A C atom (in C4HF6; bonded to 2 F and C, and to O of the surface) of reacted hexafluorobutadiene (turned into C4HF6 (with H from the slab, on Hf and O)) on hydroxylated monoclinic HfO2(001), with 7.6 bridging OH per nm² (coverage 0.95 per nm²) was studied in r2SCAN+rVV10 (remark: other products may be lower), where its shortest bond length C-F equals 1.36 Å, its longest bond length C-F equals 1.38 Å, its bond length C-C equals 1.53 Å, its bond length C-O (to the surface) equals 1.34 Å and its height above the adsorbate-free surface's top heavy atom equals 1.2 Å.
A C atom (bonded to 2 F and C, and to O of the surface) of intact adsorbed hexafluorobutadiene on bare monoclinic ZrO2(-111) (coverage 0.75 per nm²) was studied in r2SCAN+rVV10 (remark: at best metastable, as a reacted form is lower), where its shortest bond length C-F equals 1.36 Å, its longest bond length C-F equals 1.44 Å, its bond length C-C equals 1.52 Å, its bond length C-O (to the surface) equals 1.33 Å and its height above the adsorbate-free surface's top heavy atom equals 1.1 Å.
A C atom (in C4F5; bonded to 2 F and 2 C) of reacted octafluorocyclobutane (split into C4F5 (on N and Si) and 3 × F (on Si)) on pristine β-Si3N4(0001) (coverage = 0.67/nm2) was studied in r2SCAN+rVV10 (remark: the surface is metastable, as it has a lower form; other products may be lower), where its shortest bond length C-F equals 1.31 Å, its longest bond length C-F equals 1.57 Å, its shortest bond length C-C equals 1.45 Å, its longest bond length C-C equals 1.59 Å and its height above the adsorbate-free surface's top heavy atom equals 1.9 Å.
Within r2SCAN+rVV10, a C atom (bonded to 3 F and C; one of 2 alike) of intact adsorbed hexafluoroacetylacetone (enol) on bare AlN(10-10) (coverage 1.08 per nm²) (remark: at best metastable, as a reacted form is lower) is found to have a shortest bond length C-F of 1.31 Å, a longest bond length C-F of 1.50 Å, a bond length C-C of 1.49 Å and a height above the adsorbate-free surface's top heavy atom of 2.9 Å.